Calculated properties

CaPtSn (201) surface (space group Pnma)
functional: r2SCAN
work function: 3.5 eV

Hf2Zr2O (001) surface (space group C2/m)
functional: r2SCAN
work function: 3.8 eV

NbPt3 (space group P21/m), (001) surface
functional: r2SCAN
work function: 5.0 eV

Zr2Ni3Si (11-22) surface (space group P63/mmc), nonmagnetic calculation
functional: r2SCAN
work function: 4.1 eV

BaSrAu2Bi2 (space group P-3m1), (10-12) surface
functional: r²SCAN+rVV10
work function: 3.4 eV

LiLaBi2 (space group P4/nmm), (102) surface
functional: r2SCAN
work function: 3.6 eV

Ti3Nb2Ga3 (11-22) surface (space group P63/mcm)
functional: r2SCAN
work function: 4.0 eV

ZrRh2Cu (111) surface (space group P4/mmm)
functional: r2SCAN
work function: 4.6 eV

Mn3FeGa4 (space group P4/mmm), (103) surface
functional: r2SCAN
work function: 4.4 eV

Hf4C3 (10-17) surface (space group R-3m)
functional: PBEsol
work function: 3.9 eV

NbPd6Al (space group P4/mmm), (112) surface
functional: r2SCAN
work function: 4.9 eV

NiAs-type scandium monotelluride (10-11) surface
functional: PBEsol
work function: 2.7 eV

ScTi2N2 (311) surface (space group C2/m)
functional: r2SCAN
work function: 3.3 eV

Pt7Au (space group Fm-3m), (110) surface
functional: r2SCAN
work function: 5.3 eV

CsNdCuTe3 (010) surface (space group Cmcm)
functional: r2SCAN
work function: 2.8 eV

Li3AgZn (112) surface (space group P21/m)
functional: r2SCAN
work function: 3.6 eV

niobium germanium carbide MAX phase (10-12) surface
functional: r2SCAN
work function: 3.6 eV

Sc4TiCo5 (space group P4/mmm), (110) surface
functional: r²SCAN+rVV10
work function: 4.2 eV

Zr5Hg3 (112) surface (space group I4/mcm)
functional: r2SCAN
work function: 3.7 eV

Sc3Te2Se2 (31-1) surface (space group C2/m)
functional: r2SCAN
work function: 4.0 eV

TaTe4 (space group P4/mcc), (100) surface
functional: r2SCAN
work function: 4.8 eV

delta-AuSn (11-23) surface (space group P63/mmc)
functional: r2SCAN
work function: 4.4 eV

dizirconium carbide (Zr2C) (space group P-3m1), (01-13) surface plane
functional: r2SCAN
work function: 3.5 eV

HfZr4N (space group P63/mmc), (11-20) surface
functional: r2SCAN
work function: 3.1 eV

HfPdGa2 (space group Pnma), (103) surface
functional: r2SCAN
work function: 4.2 eV

Li2BaPt3 (0001) surface (space group P6/mmm)
functional: r2SCAN
work function: 2.1 eV

Hf6NiSb2 (10-10) surface (space group P-62m), nonmagnetic calculation
functional: r2SCAN
work function: 4.1 eV

V5GaC2 (103) surface (space group Immm)
functional: r2SCAN
work function: 4.9 eV

Y6Al2N (311) surface (space group Fm-3m)
functional: r²SCAN+rVV10
work function: 3.2 eV

Sc3SiTe2 (131) surface (space group C2/m)
functional: r²SCAN+rVV10
work function: 3.7 eV

YZr4N4 (space group C2/m), (101) surface
functional: r²SCAN+rVV10
work function: 2.9 eV

Y5Pt2 (100) surface (space group C2/c)
functional: r2SCAN
work function: 2.9 eV